crystal, system, method, remark, net Bader charge of the aluminum atom in the ground state [e], Bader charge of Al with the core hole (hole charge included) [e]
clean (0001)-oriented α-Al2O3 surface, "surface Al atom (bonded to 3 O, and to F of the adsorbate; 0.3 Å above the adsorbate-free surface's top heavy atom) beside intact adsorbed ClF3, at a coverage of 0.73/nm²", r²SCAN on r²SCAN+rVV10 geometries, "at best metastable, as a reacted form is lower", 2.48, 2.99